Crystal, Case, Theory, Remark, Isotropic hyperfine coupling constant of ¹⁷⁷Hf [MHz], ¹⁷⁷Hf anisotropic hyperfine parameter b (A∥ = a + 2b) [MHz]
m-hafnia, "complex formed by Al incorporated on the Hf sublattice and W incorporated on the Hf sublattice (Al_Hf–W_Hf), charge 0, spin 1/2, about C1 symmetry, nucleus: Hf with 7 O at 2.03 to 2.31 Å, 3.49 Å from the atom with the most spin", PBEsol on HSE06 geometries, hardly checked against measurements for such a metal; the isotropic part lacks core polarization, 8.44, -0.22